The (001) face of tetragonal TiTaSb [I4/mmm, tetragonal] (14.3 Å film) was studied in BEEF-vdW (remark: doubtful: it includes the strain energy of another functional's geometry), where its surface energy equals 0.81 J m⁻².
The (010) face of orthorhombic Sr₃SSe₂ [Immm, orthorhombic] (6.1 Å film) was studied in BLYP (remark: doubtful: it includes the strain energy of another functional's geometry), where its surface energy equals 0.24 J m⁻².
Within r²SCAN+SOC, the (100) face of orthorhombic Ta₃WMo₂ [Cmmm, orthorhombic] (6.9 Å film) is found to have a surface energy of 2.91 J m⁻².
The (100) face of tetragonal LaBiO₂Te [I4mm, tetragonal] (4.0 Å film) was studied in BEEF-vdW (remark: doubtful: it includes the strain energy of another functional's geometry), where its surface energy equals 0.60 J m⁻².
Within r2SCAN, the (112̄0) face of trigonal ZrTi₃C₂S₂ [P3m1, trigonal] (8.1 Å film) is found to have a surface energy of 2.29 J m⁻².
Within LDA, the (110) face of tetragonal SnTe₃ [P4/mmm, tetragonal] (15.7 Å film) (remark: doubtful) is found to have a surface energy of 0.26 J m⁻².
The (100) face of tetragonal La₄SnSe₃ [I4/mmm, tetragonal] (9.2 Å film) was studied in HISS (remark: doubtful: it includes the strain energy of another functional's geometry), where its surface energy equals 0.53 J m⁻².
The (010) surface of Y2NiGe6 [Amm2] (4.0 Å film) was studied in PBEsol, where its surface energy equals 1.15 J m⁻².
Within HISS+SOC, the (001) surface of LuNbO4 [C2/m] (13.5 Å film) (remark: doubtful: it includes the strain energy of another functional's geometry) is found to have a surface energy of 1.12 J m⁻².
Within r2SCAN, the (112̄0) face of hexagonal Ta₃VN₄ [P6̄m2, hexagonal] (7.2 Å film) (remark: doubtful) is found to have a surface energy of 3.13 J m⁻².
The (101̄0) face of rhombohedral Nb₃V₃Pt₂ [R32, rhombohedral] (10.1 Å film) was studied in MACE-MPA-0 (machine-learned potential), where its surface energy equals 2.28 J m⁻².
The (10-10) surface of CsSnBi [P63mc] (7.9 Å film) was studied in PBEsol+D3(BJ) (remark: doubtful: it includes the strain energy of another functional's geometry), where its surface energy equals 0.59 J m⁻².
The (010) face of orthorhombic Ti₂NbAl₃ [Cmmm, orthorhombic] (11.9 Å film) was studied in optB86b-vdW (remark: doubtful: it includes the strain energy of another functional's geometry), where its surface energy equals 1.86 J m⁻².
The (100) face of tetragonal Ga₅PAs₂Sb₂ [I4̄m2, tetragonal] (4.1 Å film) was studied in SOGGA (remark: doubtful: it includes the strain energy of another functional's geometry), where its surface energy equals 0.54 J m⁻².
Within HSE06, the (100) face of tetragonal KGaPo₂ [I4/mcm, tetragonal] (8.7 Å film) is found to have a surface energy of 0.16 J m⁻².
Within optPBE-vdW, the (101) face of tetragonal Ir₄Al [I4/m, tetragonal] (9.7 Å film) is found to have a surface energy of 2.73 J m⁻².
Within r2SCAN, the (110) face of orthorhombic ScHf₃Pt₂ [Pmc2₁, orthorhombic] (7.9 Å film) is found to have a surface energy of 2.12 J m⁻².
The (100) face of tetragonal Cd₂SnGeP₄ [I4̄, tetragonal] (5.8 Å film) was studied in PBEsol, where its surface energy equals 0.62 J m⁻².
The (110) face of monoclinic La₂AlSi [P2₁/m, monoclinic] (10.0 Å film) was studied in PBEsol, where its surface energy equals 1.22 J m⁻².
Within MACE-MPA-0 (machine-learned potential), the (100) face of monoclinic Sc₂Al₃Ge₂ [C2/m, monoclinic] (9.6 Å film) is found to have a surface energy of 1.05 J m⁻².
Within PBEsol, the (100) surface of CsGaH4 [Pnma] (9.9 Å film) (remark: doubtful: the cells may differ in a second way, such as a distortion that only some of them made, so their differences needn't come from the stated change) is found to have a surface energy of 0.13 J m⁻².
The (010) face of monoclinic Sb₃Te₂Se₂ [C2/m, monoclinic] (10.7 Å film) was studied in PBEsol, where its surface energy equals 0.35 J m⁻².
Within MACE-MPA-0 (machine-learned potential), the (100) face of tetragonal CsCuCoS₂ [I4̄m2, tetragonal] (7.7 Å film) is found to have a surface energy of 0.26 J m⁻².
The (11-20) surface of AlB2-type TaB2 [P6/mmm] (9.3 Å film) was studied in PET-OMat-S (machine-learned potential), where its surface energy equals 2.48 J m⁻².